DFT results

rutile TiO2 (P42/mnm), defect pair of F on the O site and F on the O site, charge state 0, total spin 1, approximate point group C2 by PBEsol on HSE06 geometries -> total spin population on the F atoms 0.00 electrons, total spin population on the O atoms 0.05 electrons, total spin population on the Ti atoms 1.95 electrons
surface reaction SiBrI2_ads → SiBrI_ads + I_ads on tetragonal MoSi2(110) terminated by both Mo and Si atoms by r2SCAN+rVV10//rev-vdW-DF2 (remark: the same calculation in rev-vdW-DF2 missed its lab check; further bonds break past the saddle) -> Ea from the adsorbed reactant 0.14 eV
a-In-Ga-Zn-O (In:Ga:Zn = 1:3:2) containing an O_i defect, at a site where it rests at charge 0 as a peroxide ion, with O bonded to Ga at 1.94 Å, Ga at 2.12 Å, and O bonded to Zn at 2.02 Å, Ga at 2.16 Å, Zn at 2.19 Å by HISS (remark: a learned potential made the glass; not checked against measurements, and a related check on crystals missed; one site in one model) -> charge-state transition level (0/-2) under the CBM 2.11 eV, charge-state transition level (0/-2) referenced to the VBM 1.59 eV
monoclinic ZrO2 (P21/c), defect pair of Ge on the Zr site and Hf on the Zr site, charge 0, atom: Ge with 6 O at 1.86 to 2.19 Å, part of the defect by r²SCAN -> Ge Bader charge q (ground state) 2.47 e